At the PBEsol with a finer k-mesh on r2SCAN+rVV10 geometries level, a shorted capacitor of polar (Pca21) Hf0.5Zr0.5O2 (001) between Mo(110) electrodes (8 cation planes thick, ordered alloy, bcc Mo strained to fit the film, abrupt single-domain model, polarization counted from cubic fluorite, with Zr in place of all the outermost cations at its top interface, at the bottom electrode) (remark: the same calculation in r2SCAN+rVV10 missed its lab check; includes any change in the interface's bonding) shows an electron barrier change ΔΦn upon polarization switching (away from the electrode minus toward it) of 0.13 eV.